Task: estimate the PBEsol on HSE06 geometries result for interstitial O (charge 0; 0.5 Å into the Si from the interface; nearest its centre are O at 0.0 Å, Si at 1.6 Å and Si at 1.7 Å) in a stack of Si4O5N2 layer on the (001) surface of silicon (remark: atoms' shifts narrowly missed their lab check; one small model of the interface).
Answer: defect-induced initial-state ΔEB(O 1s) for one atom at a distance of 3.1 Å from the defect center -0.08 eV, defect-induced initial-state ΔEB(O 1s) for one atom at a distance of 3.2 Å from the defect center -0.02 eV, defect-induced initial-state ΔEB(Si 2p) for one atom at a distance of 3.2 Å from the defect center -0.15 eV, defect-induced initial-state ΔEB(O 1s) for one atom at a distance of 3.3 Å from the defect center 0.03 eV, defect-induced Si 2p BE shift without final-state effects (one atom 3.4 Å from the defect center, lower signed value of the 2 site types there) 0.00 eV and change in Si 2p binding energy on introducing the defect (initial-state model, single atom, higher in value of 2 kinds of site 3.4 Å from the defect centre) 0.15 eV

Q: What does PBEsol on r2SCAN geometries give for an O vacancy (2.0 Å into the amorphous ZrO2 from the electrode's outer plane; nearest its centre are O at 0.4 Å, Zr at 1.9 Å and Ti at 2.0 Å) in a stack of amorphous ZrO2 sandwiched between TiN(001) electrodes with 5.2 additional O atoms/nm² (remark: atoms' shifts narrowly missed their lab check; one small model of the interface; includes a wider rearrangement of the stack; atoms move off their sites; the defect has rebonded away from its first site)?
A: The defect-induced initial-state ΔEB(O 1s) for one atom at a distance of 0.4 Å from the defect center is 0.50 eV, the defect-induced initial-state ΔEB(Zr 3d) for one atom at a distance of 1.9 Å from the defect center is 0.20 eV, the defect-induced initial-state ΔEB(Ti 2p) for one atom at a distance of 2.0 Å from the defect center is -0.17 eV, the defect-induced initial-state ΔEB(Zr 3d) for one atom at a distance of 2.2 Å from the defect center is 0.08 eV, the defect-induced initial-state ΔEB(O 1s) for one atom at a distance of 2.6 Å from the defect center is 0.04 eV and the defect-induced initial-state ΔEB(N 1s) for one atom at a distance of 2.6 Å from the defect center is 0.06 eV.

Q: What does PBEsol on HSE06 geometries give for an N dangling bond (backed by two Ga and one Al) (charge 0; spin moment 1 μB; 1.1 Å into the Al0.25Ga0.75N from the interface at the N face (000-1) of Al0.25Ga0.75N; nearest its centre are N at 0.0 Å, Al at 1.9 Å and Ga at 1.9 Å) in a stack of SiO2 on the polar planes of Al0.25Ga0.75N (remark: atoms' shifts narrowly missed their lab check; one small model of the interface)?
A: The defect-induced initial-state ΔEB(O 1s) for one atom at a distance of 3.1 Å from the defect center is -0.03 eV, the defect-induced initial-state N 1s binding-energy shift averaged over 2 atoms 3.1 Å from the defect center is -0.06 eV, the defect-induced initial-state N 1s binding-energy shift averaged over 3 atoms 3.2 Å from the defect center is -0.02 eV, the defect-induced initial-state ΔEB(N 1s) for one atom at a distance of 3.3 Å from the defect center is -0.02 eV and the defect-induced initial-state ΔEB(O 1s) for one atom at a distance of 3.4 Å from the defect center is -0.10 eV.

Task: estimate the PBEsol on HSE06 geometries result for an O vacancy with added F (charge +1; 1.2 Å into the amorphous In3GaZn2O8 from the interface; nearest its centre are F at 0.0 Å, Ga at 1.9 Å and In at 2.2 Å) in a stack of amorphous Al2O3 on amorphous In3GaZn2O8 (remark: atoms' shifts narrowly missed their lab check; one small model of the interface).
Answer: change in O 1s binding energy on introducing the defect (initial-state model, single atom, higher in value of 2 kinds of site 3.4 Å from the defect centre) 0.43 eV and defect-induced initial-state ΔEB(In 3d) for one atom at a distance of 3.6 Å from the defect center 0.18 eV

Task: estimate the PBEsol on HSE06 geometries result for interstitial O (charge 0; 6.4 Å into the amorphous InGa3Zn2O8 from the interface; nearest its centre are O at 0.0 Å, Ga at 1.9 Å and Zn at 2.0 Å) in a stack of amorphous InGa3Zn2O8 with an amorphous Al2O3 overlayer (remark: atoms' shifts narrowly missed their lab check; one small model of the interface; includes a wider rearrangement of the stack; atoms move off their sites).
Answer: defect-induced initial-state O 1s binding-energy shift averaged over 2 atoms 3.3 Å from the defect center -0.03 eV, defect-induced initial-state ΔEB(Zn 2p) for one atom at a distance of 3.3 Å from the defect center 0.01 eV and defect-induced initial-state ΔEB(O 1s) for one atom at a distance of 3.5 Å from the defect center 0.04 eV

Task: estimate the PBEsol on HSE06 geometries result for P on In's site (charge +2; 0.4 Å into the InP from the interface; nearest its centre are P at 0.0 Å, O at 1.5 Å and O at 1.5 Å) in a stack of Al2O3/In-terminated InP(001) (remark: atoms' shifts narrowly missed their lab check; one small model of the interface; includes a wider rearrangement of the stack; atoms move off their sites).
Answer: defect-induced initial-state ΔEB(O 1s) for one atom at a distance of 3.8 Å from the defect center 0.77 eV, defect-induced initial-state ΔEB(P 2p) for one atom at a distance of 4.0 Å from the defect center -0.22 eV, defect-induced initial-state ΔEB(O 1s) for one atom at a distance of 4.1 Å from the defect center 1.38 eV and defect-induced initial-state ΔEB(O 1s) for one atom at a distance of 4.2 Å from the defect center 0.20 eV

Q: What does PBEsol on HSE06 geometries give for an O vacancy (charge 0; 0.8 Å into the amorphous Al2O3 from the interface; nearest its centre are In at 1.4 Å, Al at 1.9 Å and O at 2.8 Å) in a stack of overlayer of Al2O3 on (001)-oriented In0.5Ga0.5As terminated by cations (remark: atoms' shifts narrowly missed their lab check; one small model of the interface; the alloy is an ordered stand-in; atoms move off their sites)?
A: The change in O 1s binding energy on introducing the defect (initial-state model, single atom, higher in value of 2 kinds of site 3.3 Å from the defect centre) is 0.58 eV, the defect-induced initial-state ΔEB(O 1s) for one atom at a distance of 3.4 Å from the defect center is 0.14 eV, the defect-induced initial-state As 3d binding-energy shift averaged over 2 atoms 3.5 Å from the defect center is -0.21 eV, the defect-induced initial-state ΔEB(O 1s) for one atom at a distance of 3.6 Å from the defect center is -0.62 eV, the defect-induced initial-state ΔEB(Al 2p) for one atom at a distance of 3.9 Å from the defect center is 0.37 eV and the defect-induced initial-state ΔEB(O 1s) for one atom at a distance of 3.9 Å from the defect center is 0.06 eV.